harmonic transition-state theory on RPBE//rev-vdW-DF2 gives the reaction CN* → C* + N* on Si-terminated TaSi2(10-12) (remark: the surface itself rearranges) a log₁₀ of the forward rate constant kf (s⁻¹) at 200 °C of 3.4, a log₁₀ of the forward rate constant kf (s⁻¹) at 300 °C of 5.0, a log₁₀ of the forward rate constant kf (s⁻¹) at 400 °C of 6.2 and a log10 kb (s⁻¹ per site, unit coverages) at 300 °C of 1.5.
harmonic transition-state theory on optB88-vdW//rev-vdW-DF2 gives cleavage of bromine from surface-bound SiBr2I, with SiBrI and Br both staying adsorbed, on Mo3Si(110) terminated by silicon (remark: the same calculation in rev-vdW-DF2 missed its lab check on barriers) a log₁₀ of the forward rate constant kf (s⁻¹) at 200 °C of 10.2, a log₁₀ of the forward rate constant kf (s⁻¹) at 300 °C of 10.6, a log₁₀ of the forward rate constant kf (s⁻¹) at 400 °C of 11.0 and a log10 kb (s⁻¹ per site, unit coverages) at 300 °C of 11.3.